Calculated properties

compound, symmetry, functional, bulk modulus B0 [GPa]
cubic Hg3PbS4, P-43m, PBEsol, 53